Computed values

optB88-vdW run on rhombohedral ordered Sn0.25Ge0.75 in R-3m, no. 166, aluminum-for-tin substitution, 1 of 8 replaced finished: density of electronic states g(E) within roughly 0.4 eV on either side of the Fermi level = 0.134 states/eV per atom
rev-vdW-DF2 run on Mg5Pt6Al in Immm, Ni substituting for Pt (13-fold site), 1 in 12 finished: density of electronic states g(E) within roughly 0.4 eV on either side of the Fermi level = 0.248 states/eV per atom
DFT-HSE06 run on Y8Sb3Te4S in R-3m finished: density of electronic states g(E) within roughly 0.4 eV on either side of the Fermi level = 0.359 states/eV per atom
r2SCAN+rVV10 run on monoclinic Zr5NO2 in C2/c, no. 15 finished: density of electronic states g(E) within roughly 0.4 eV on either side of the Fermi level = 0.448 states/eV per atom
rMS-RPBEl run on Au2InSn3 in P-6m2, neutral Au vacancy (next to 2 Au and 6 Sn), 36-atom cell finished: density of electronic states g(E) within roughly 0.4 eV on either side of the Fermi level = 0.449 states/eV per atom
r2SCAN+D3(BJ)-ATM run on K2NbCl6 in P4/mnc, neutral Nb vacancy, 36-atom cell finished: density of electronic states g(E) within roughly 0.4 eV on either side of the Fermi level = 0.496 states/eV per atom
HISS run on tetragonal Sc2Pd8Te in P4/mmm, no. 123, tantalum-for-scandium substitution, 1 of 6 replaced finished: density of electronic states g(E) within roughly 0.4 eV on either side of the Fermi level = 0.196 states/eV per atom
DFT-PBEsol run on tetragonal Hf4MoPd in P4/mmm, no. 123, tantalum-for-hafnium substitution (next to 9 Hf, 1 Mo and 4 Pd), 1 of 16 replaced finished: density of electronic states g(E) within roughly 0.4 eV on either side of the Fermi level = 1.091 states/eV per atom